Calculated properties

At the HSE06 level, trigonal Mn3Se2S4 (space group P3m1) (remark: the magnetic order is undecided) shows a maximum local moment m_max of 3.42 μB, a magnetization of 0.51 T and a lowest energy among non-FM spin configurations, referenced to FM of 0.0 meV per magnetic atom.